Calculated properties

Q: What does HSE06 on r2SCAN geometries give for an O atom (bonded to 1 Ga and 3 Zn; 3.02 Å from the defect) at interstitial H (charge +1; as a hydroxyl; nearest metals Zn at 2.4 Å, Ga at 2.4 Å, Zn at 2.5 Å, Zn at 2.7 Å and Ga at 2.9 Å) in amorphous gallium zinc oxide with an atomic Ga:Zn ratio of 1:2 (remark: such values missed their lab check; a learned potential made the glass; the sign means little, as η is near 1)?
A: The quadrupole coupling C_Q of ¹⁷O is -2.65 MHz.

Task: estimate the RPBE on r2SCAN geometries result for Re substituting for Ru in amorphous Ru46W28N26 (averaged over sites) (remark: not checked against measurements; a learned potential made the glass; only 2 sites gave a value; sites were chosen for an easy hop of the host's atom).
Answer: binding energy to a neighbouring Ru vacancy (positive if they attract) -0.04 eV, barrier to hop into a neighbouring Ru vacancy 1.18 eV and activation energy of the vacancy hop relative to Ru's own (barrier difference less binding) 0.36 eV

Task: estimate the optB86b-vdW on r2SCAN geometries result for Fe replacing Ta in TaN (No. 187) (remark: not checked against measurements).
Answer: solution energy (against bulk Fe and bulk Ta) 2.73 eV

Q: What does DFT (r2SCAN) give for Fe replacing Zr in monoclinic ZrO2 (No. 14) (overall spin moment 4 μB when the defect charge is 0, 5 μB when it is -1) (remark: the spin is unsure; such energies were too low in their lab check)?
A: The vertical emission energy if radiative (electron capture at charge 0) is 2.32 eV.